Simulation summary

compound & symmetry & theory & formation energy from the elements [eV atom⁻¹] \\
\hline
tetragonal Ta4CoW5 & P4/mmm, #123 & HSE & -0.02 \\